diamond cubic Si in Fd-3m, B on Si's site next to In on Si's site, net spin 1 μB at charge -1 and 0 μB at charge -2 by DD-r²SCAN (remark: the pair isn't bound at some charges; such values missed their lab check) => relaxation energy in charge state -1, from the equilibrium geometry of charge state -2 0.13 eV, Huang–Rhys factor on the q = -1 potential energy surface, starting from the q = -2 structure 5.7, effective phonon energy ħΩ in charge state -1, along the -1/-2 configuration coordinate 23 meV, relaxation energy in charge state -2, from the equilibrium geometry of charge state -1 0.17 eV, Huang–Rhys factor on the q = -2 potential energy surface, starting from the q = -1 structure 5.8, effective phonon energy ħΩ in charge state -2, along the -1/-2 configuration coordinate 29 meV
gallium monophosphide (GaP), defect pair of a substitutional Zn impurity at the Ga site and a substitutional O impurity at the P site, total spin moment of 1 μB in the -1 charge state and 0 μB in the -2 charge state by r²SCAN (remark: one charge is never the lowest (negative U); the pair isn't bound at some charges; such values missed their lab check) => relaxation energy in charge state -1, from the equilibrium geometry of charge state -2 1.11 eV, relaxation energy in charge state -2, from the equilibrium geometry of charge state -1 0.37 eV
alpha-quartz silicon(IV) oxide, substitutional Se impurity at the O site, total spin moment of 1 μB in the +1 charge state and 0 μB in the 0 charge state by HISS (remark: such values missed their lab check) => relaxation energy in charge state +1, from the equilibrium geometry of charge state 0 1.05 eV, Huang–Rhys factor on the q = +1 potential energy surface, starting from the q = 0 structure 20, effective phonon energy ħΩ in charge state +1, along the +1/0 configuration coordinate 43 meV, relaxation energy in charge state 0, from the equilibrium geometry of charge state +1 1.08 eV, Huang–Rhys factor on the q = 0 potential energy surface, starting from the q = +1 structure 19, effective phonon energy ħΩ in charge state 0, along the +1/0 configuration coordinate 46 meV
β-trisilicon tetranitride in P6_3/m, Ir in an interstitial position, total spin moment of 2 μB in the +1 charge state and 1 μB in the 0 charge state by DD-r²SCAN (remark: such values missed their lab check) => relaxation energy in charge state +1, from the equilibrium geometry of charge state 0 1.65 eV, Huang–Rhys factor on the q = +1 potential energy surface, starting from the q = 0 structure 100, effective phonon energy ħΩ in charge state +1, along the +1/0 configuration coordinate 15 meV, relaxation energy in charge state 0, from the equilibrium geometry of charge state +1 1.14 eV, Huang–Rhys factor on the q = 0 potential energy surface, starting from the q = +1 structure 63, effective phonon energy ħΩ in charge state 0, along the +1/0 configuration coordinate 15 meV
monoclinic HfO2 in P21/c, interstitial H next to interstitial N, net spin 0 μB at charge +2 and 1 μB at charge +1, in a metastable form at charge +1 by r²SCAN (remark: a lower electronic state was found; one charge is never the lowest (negative U); from an extrapolated curve; such values missed their lab check) => relaxation energy in charge state +1, from the equilibrium geometry of charge state +2 4.04 eV
4H-carborundum, carbon divacancy, C(k) and C(k) sites, total magnetization 0 μ_B (q = 0) and 1 μ_B (q = -1) by HSE (remark: such values missed their lab check) => relaxation energy in charge state 0, from the equilibrium geometry of charge state -1 0.48 eV, Huang–Rhys factor on the q = 0 potential energy surface, starting from the q = -1 structure 12, effective phonon energy ħΩ in charge state 0, along the 0/-1 configuration coordinate 36 meV, relaxation energy in charge state -1, from the equilibrium geometry of charge state 0 0.42 eV, Huang–Rhys factor on the q = -1 potential energy surface, starting from the q = 0 structure 10, effective phonon energy ħΩ in charge state -1, along the 0/-1 configuration coordinate 35 meV
indium gallium zinc oxide (InGaZnO4) in P2/m, defect pair of an O vacancy defect and antisite Ga on the Zn sublattice, cation-ordered structure, O site coordinated by 3 In + 1 Zn (mean distance 2.12 Å), total magnetic moment 0 μB for q = +3 and 1 μB for q = +2 by HSE (remark: one charge is never the lowest (negative U); the pair isn't bound at some charges; such values missed their lab check) => relaxation energy in charge state +3, from the equilibrium geometry of charge state +2 0.95 eV, Huang–Rhys factor on the q = +3 potential energy surface, starting from the q = +2 structure 36, effective phonon energy ħΩ in charge state +3, along the +3/+2 configuration coordinate 21 meV, effective phonon energy ħΩ in charge state +2, along the +3/+2 configuration coordinate 20 meV, emission linewidth at 0 K for hole capture by the +2 charge state 0.44 eV
hafnium(IV) silicate (HfSiO4) in I4_1/amd, substitutional P impurity at the Si site, total spin moment of 0 μB in the -1 charge state and 1 μB in the -2 charge state by HISS (remark: it has rearranged away from the named sites; one charge is never the lowest (negative U); from an extrapolated curve; such values missed their lab check) => relaxation energy in charge state -2, from the equilibrium geometry of charge state -1 2.78 eV, Huang–Rhys factor on the q = -2 potential energy surface, starting from the q = -1 structure 62
wurtzite GaN in P63mc, interstitial H, net spin 1 μB at charge 0 and 0 μB at charge -1 by r²SCAN (remark: one charge is never the lowest (negative U); such values missed their lab check) => relaxation energy in charge state 0, from the equilibrium geometry of charge state -1 0.76 eV, Huang–Rhys factor on the q = 0 potential energy surface, starting from the q = -1 structure 19, effective phonon energy ħΩ in charge state 0, along the 0/-1 configuration coordinate 35 meV, relaxation energy in charge state -1, from the equilibrium geometry of charge state 0 0.94 eV, Huang–Rhys factor on the q = -1 potential energy surface, starting from the q = 0 structure 21, effective phonon energy ħΩ in charge state -1, along the 0/-1 configuration coordinate 41 meV
ordered Ge0.25Si0.75 in P-4m2, substitutional Pt impurity at the Si site, at the 1c lattice site of an ordered alloy, surrounded by 4 silicon atoms averaging 2.36 Å from the site by r²SCAN with HSE06 band edges (remark: unreliable, as a larger cell changes the relaxation energy greatly; this method missed its lab check on levels) => structural relaxation energy after a defect of charge +1 captures an electron 0.19 eV, average phonon energy for electron capture in charge state +1 30 meV
CuAu-I ordered InGaAs2 in P-4m2, Ir on Ga's site, net spin 0 μB at charge +2 and 1 μB at charge +1 by r²SCAN (remark: one charge would lose its carrier to a band; such values missed their lab check) => relaxation energy in charge state +2, from the equilibrium geometry of charge state +1 0.11 eV, Huang–Rhys factor on the q = +2 potential energy surface, starting from the q = +1 structure 9.4, effective phonon energy ħΩ in charge state +2, along the +2/+1 configuration coordinate 11 meV, relaxation energy in charge state +1, from the equilibrium geometry of charge state +2 0.12 eV, Huang–Rhys factor on the q = +1 potential energy surface, starting from the q = +2 structure 9.6, effective phonon energy ħΩ in charge state +1, along the +2/+1 configuration coordinate 11 meV
HfZrO4 in Pc, Pt on Hf's site, net spin 1 μB at charge -1 and 0 μB at charge -2, in a metastable form at charge -1 by HISS (remark: such values missed their lab check) => relaxation energy in charge state -1, from the equilibrium geometry of charge state -2 1.16 eV, Huang–Rhys factor on the q = -1 potential energy surface, starting from the q = -2 structure 31, effective phonon energy ħΩ in charge state -1, along the -1/-2 configuration coordinate 32 meV, relaxation energy in charge state -2, from the equilibrium geometry of charge state -1 1.39 eV, Huang–Rhys factor on the q = -2 potential energy surface, starting from the q = -1 structure 38, effective phonon energy ħΩ in charge state -2, along the -1/-2 configuration coordinate 32 meV
corundum (aluminum(III) oxide), substitutional Cr impurity at the Al site, total spin moment of 2 μB in the +1 charge state and 3 μB in the 0 charge state by DD-r²SCAN (remark: such values missed their lab check) => relaxation energy in charge state +1, from the equilibrium geometry of charge state 0 1.18 eV, Huang–Rhys factor on the q = +1 potential energy surface, starting from the q = 0 structure 13, effective phonon energy ħΩ in charge state +1, along the +1/0 configuration coordinate 85 meV, relaxation energy in charge state 0, from the equilibrium geometry of charge state +1 1.24 eV, Huang–Rhys factor on the q = 0 potential energy surface, starting from the q = +1 structure 14, effective phonon energy ħΩ in charge state 0, along the +1/0 configuration coordinate 86 meV
carbon (C) in Fd-3m, substitutional Os impurity, total spin moment of 0 μB in the 0 charge state and 1 μB in the -1 charge state by DD-r²SCAN (remark: such values missed their lab check) => relaxation energy in charge state 0, from the equilibrium geometry of charge state -1 0.34 eV, Huang–Rhys factor on the q = 0 potential energy surface, starting from the q = -1 structure 12, effective phonon energy ħΩ in charge state 0, along the 0/-1 configuration coordinate 29 meV, relaxation energy in charge state -1, from the equilibrium geometry of charge state 0 0.24 eV, Huang–Rhys factor on the q = -1 potential energy surface, starting from the q = 0 structure 10, effective phonon energy ħΩ in charge state -1, along the 0/-1 configuration coordinate 24 meV